First-principles data

hexagonal strontium copper germanide (SrCuGe) (space group P$\bar{6}$m2), (11$\bar{2}$0) surface, film 12.5 angstroms in thickness | PBEsol | workfunction: 3.56 eV
orthorhombic barium oxide (Ba$_{3}$O) (space group Cmme), (110) surface, film 6.0 angstroms in thickness | PBEsol | workfunction: 2.23 eV
RuWO5 (space group Pmma), (100) surface, 3.8 Å film | HSE06 (remark: doubtful: the k-mesh, or the interpolation on it, may be too coarse) | workfunction: 4.80 eV
Ag$_{4}$Cu$_{5}$ intermetallic, thin film exposing the (001) face, slab thickness ca. 12 Å, Miller indices {531} referred to the underlying cubic lattice | HSE06 | workfunction: 3.99 eV
orthorhombic Sc$_{2}$Pt$_{2}$Ga intermetallic (space group Immm), (100) surface, film 4.2 angstroms in thickness | optB88-vdW | workfunction: 4.15 eV
TiIn intermetallic, thin film exposing the (001) face, ~10 Å thick ({10-10} of the parent hexagonal lattice), outermost In replaced by Cd | HSE06 (remark: doubtful) | workfunction: 4.25 eV
tetragonal HfPd$_{4}$In$_{3}$ intermetallic (space group I4/mmm), (100) surface, film 6.9 angstroms in thickness | r²SCAN | workfunction: 4.41 eV
Nb2PdSi2 (space group P4/mbm), (100) surface, 12.8 Å film | r²SCAN | workfunction: 3.76 eV
rhombohedral Sc$_{4}$Cu$_{2}$ZnAl intermetallic (space group R$\bar{3}$m), (11$\bar{2}$0) surface, film 11.6 angstroms in thickness | r2SCAN+rVV10 | workfunction: 3.92 eV
Sc4SbTe3 (space group I4/mmm), (100) surface, 8.7 Å film | HSE06 | workfunction: 3.15 eV
Co4Pt5Cu (space group P4/mmm), (110) surface, 7.6 Å film | r²SCAN | workfunction: 5.07 eV
VSnSe4 (space group C2/m), sheet, 2 layers | EV93 | workfunction: 5.16 eV
Si2Te, Bi substituting for Te in a sheet, 1 in 8 | PBEsol+D3 (remark: doubtful) | workfunction: 3.86 eV
NiAgCu2 (space group I4/mmm), (100) surface, 9.3 Å film | HISS | workfunction: 4.49 eV
Ti4CoBi2 (space group I4/mcm), (101) surface, 6.5 Å film | PBEsol | workfunction: 3.72 eV
rhombohedral Bi$_{2}$SbTe (space group R$\bar{3}$m), (11$\bar{2}$0) surface, film 13.8 angstroms in thickness | MGGAC | workfunction: 4.09 eV
BaNi3P2 (space group C2/m), (100) surface, 13.2 Å film | WC | workfunction: 2.74 eV
magnesium lanthanum germanide (Mg$_{6}$La$_{2}$Ge$_{3}$), thin film exposing the (10$\bar{1}$0) face, roughly 7 angstroms thick, using the ordered phase's crystallographic axes, outermost germanium atoms replaced by tin | v2-sregTM | workfunction: 3.87 eV
SrMg$_{2}$Ir$_{2}$ intermetallic, thin film exposing the (100) face, roughly 11 angstroms thick, using the ordered phase's crystallographic axes, outermost iridium atoms replaced by rhodium | PBEsol | workfunction: 3.73 eV
tetragonal Sc$_{2}$NbZn intermetallic (space group P4/mmm), (110) surface, film 6.5 angstroms in thickness | rVV10 | workfunction: 3.79 eV
ScZrRh2 (space group Fm-3m), (110) surface, 11.4 Å film | r²SCAN | workfunction: 4.05 eV
tetragonal Ba$_{3}$Mg$_{4}$La intermetallic (space group P4/mmm), (110) surface, film 14.6 angstroms in thickness | r²SCAN | workfunction: 2.60 eV
hexagonal BiCY$_{3}$ (space group P6$_{3}$/mmc), (10$\bar{1}$0) surface, film 17.5 angstroms in thickness | MVS | workfunction: 3.52 eV
PtGaSi, (101) film, about 10 Å thick (on the ordered crystal's own axes), with In for the outermost Ga | PBEsol | workfunction: 4.50 eV
Na (space group Im-3m), (111) surface, 4.8 Å film | PBEsol (remark: doubtful: the k-mesh, or the interpolation on it, may be too coarse) | workfunction: 2.73 eV; vs measured: Na (Im-3m): work function = 2.8 eV (approximate value)
tetragonal AsHfP (space group P4/nmm), (100) surface, film 10.7 angstroms in thickness | r²SCAN | workfunction: 4.44 eV
tetragonal CoNi$_{5}$Cu$_{4}$ intermetallic (space group P4/mmm), (110) surface, film 3.5 angstroms in thickness | HSE06 (remark: doubtful: the cells may be in different spin or electronic states, so their differences needn't come from the stated change) | workfunction: 4.27 eV
tetragonal Ta$_{4}$Mn intermetallic (space group I4/m), (110) surface, film 15.3 angstroms in thickness | HSE06 | workfunction: 4.17 eV
orthorhombic Ni$_{2}$AgCu$_{5}$ intermetallic (space group Pmm2), (110) surface, film 10.4 angstroms in thickness | GAM | workfunction: 4.57 eV
rhombohedral zirconium gallium carbide (Zr$_{2}$GaC) (space group R$\bar{3}$m), (11$\bar{2}$0) surface, film 4.9 angstroms in thickness | r²SCAN | workfunction: 3.36 eV
NbWMo intermetallic, thin film exposing the (110) face, ~8 Å thick ({10-10} of the parent hexagonal lattice), outermost W replaced by Ta | HSE06 | workfunction: 3.77 eV
VFePtPd (space group I-4m2), (100) surface, 3.8 Å film | r2SCAN+rVV10 | workfunction: 4.61 eV